We ran r²SCAN on the Mg-O pair (Mg_Si–Oᵢ) in 4H-carborundum (4H polytype, charge 0, on the C site with 4 Si at 1.88 to 1.90 Å and the Si site with 4 C at 1.88 to 1.89 Å, atom: C with 1 O at 1.32 Å, 2 Si at 1.83 to 1.84 Å and 1 Mg at 2.41 Å, 1.3 Å from the defect) and found that its ground-state partial charge on carbon from Bader analysis is -0.64 e.

When a C atom (bonded to 3 H and Al; C-Al 1.96 Å) of intact adsorbed AlMe3 on clean (1̄11)-oriented monoclinic HfO₂ surface (coverage 0.76 per nm²) is calculated with r²SCAN on r²SCAN+rVV10 geometries, the Bader effective charge of carbon in the ground state is -0.67 e, the Bader charge on C in the core-hole state, including the charge of the hole is -1.34 e and the adsorbate Bader electron gain in the core-hole state (overstates charge transfer) is 0.10.

When a C atom (in C11H10Co2O5; bonded to O and Co; one of 4 alike) of the adsorbed product of the step CCTBA → CO* + C11H10Co2O5* (CCTBA dissociates at its Co-C bond) on bare TiN(100) surface (coverage 0.86 per nm²) is calculated with r²SCAN on r²SCAN+rVV10 geometries (remark: the product may have lower forms), the Bader effective charge of carbon in the ground state is 0.83 e, the Bader charge on C in the core-hole state, including the charge of the hole is 0.18 e, the adsorbate Bader electron gain in the core-hole state (overstates charge transfer) is 0.87 and the initial-state C 1s CLS range over like atoms (max − min) is 0.26 eV.

We ran r²SCAN on r²SCAN+rVV10 geometries on a C atom (bonded to 2 C and O) of intact adsorbed hexafluoroacetylacetone (enol) on bare β-Ga2O3(010) (coverage 0.73 per nm²) (remark: the surface is metastable, as it has a lower form; at best metastable, as a reacted form is lower; a bond of the surface opens) and found that its Bader effective charge of carbon in the ground state is 0.38 e, its Bader charge on C in the core-hole state, including the charge of the hole is -0.56 e and its adsorbate Bader electron gain in the core-hole state (overstates charge transfer) is 0.26.

When a C atom (in C8H21N2Sn; bonded to 3 H and N; one of 4 alike) of the adsorbed product of the step O-H* + Sn(tBu)(NMe2)3 → O-Sn(tBu)(NMe2)2* + HNMe2 on hydroxylated wurtzite ZnO(0001) with a bridging OH density of 5.6 × 10¹⁴ cm⁻² (coverage 0.92 per nm²) is calculated with r²SCAN on r²SCAN+rVV10 geometries (remark: the slab has an unscreened polarization field; the product may have lower forms), the Bader effective charge of carbon in the ground state is 0.32 e, the Bader charge on C in the core-hole state, including the charge of the hole is -0.79 e, the adsorbate Bader electron gain in the core-hole state (overstates charge transfer) is 0.17 and the initial-state C 1s CLS range over like atoms (max − min) is 0.43 eV.

When a surface C atom (bonded to 3 C, and to Al of the adsorbate; 0.1 Å above the adsorbate-free surface's top heavy atom) beside reacted AlMe2Cl (split into CH2AlCl (on C), CH3 (on C) and H (on C)) on bare (100) face of diamond, reconstructed 2×1 with symmetric dimers (coverage 0.99 per nm²) is calculated with r²SCAN on r²SCAN+rVV10 geometries (remark: other products may be lower), the Bader effective charge of carbon in the ground state is -0.63 e and the Bader charge on C in the core-hole state, including the charge of the hole is -1.19 e.

When a C atom (in C8H21N3Ta; bonded to 2 H, N and C; one of 2 alike) of the adsorbed product of the step N-Ta(NtBu)(NEt2)2* + NH3 → N-Ta(NtBu)(NH2)(NEt2)* + HNEt2 (earlier: Ta(NtBu)(NEt2)3 binds at N-H and loses NEt2 as HNEt2) on (0001)-oriented β-Si₃N₄ with surface concentrations of 6.0 × 10¹⁴ NH₂/cm² and 6.0 × 10¹⁴ NH/cm² (coverage 0.67 per nm²) is calculated with r²SCAN on r²SCAN+rVV10 geometries (remark: the product may have lower forms), the Bader effective charge of carbon in the ground state is 0.42 e, the Bader charge on C in the core-hole state, including the charge of the hole is -0.73 e, the adsorbate Bader electron gain in the core-hole state (overstates charge transfer) is 0.11 and the initial-state C 1s CLS range over like atoms (max − min) is 0.16 eV.

We ran r²SCAN on r²SCAN+rVV10 geometries on a C atom (bonded to 3 H and C; one of 8 alike) of intact adsorbed Hf(NEt2)4 on a-Al₂O₃ functionalized with OH at 7.2 groups/nm² (coverage 0.45 per nm²) (remark: one small patch, and a learned potential made the glass; the surface is metastable, as it has a lower form; at best metastable, as a reacted form is lower) and found that its Bader effective charge of carbon in the ground state is 0.04 e, its Bader charge on C in the core-hole state, including the charge of the hole is -1.09 e, its adsorbate Bader electron gain in the core-hole state (overstates charge transfer) is 0.06 and its initial-state C 1s CLS range over like atoms (max − min) is 0.71 eV.